The band of the rock of CH3 bonded to N (mixed with the antisymmetric deformation of CH3 bonded to N; the 2nd highest in wavenumber of 4 such; one mode per cell) at the reacting site after the step O-SiMe3* + SiH(NMe2)3 → O-SiH(NMe2)2* + SiMe3(NMe2) (earlier: SiMe3(NMe2) binds at O-H and loses NMe2 as HNMe2) on α-cristobalite SiO₂(101) surface with 4.9 single silanol groups per nm² (in-plane cell area of 1.6 nm²) was studied in GGA-PBEsol (remark: such values missed their lab check in r2SCAN+rVV10; the product may have lower forms), where its harmonic normal-mode frequency equals 1237 cm⁻¹.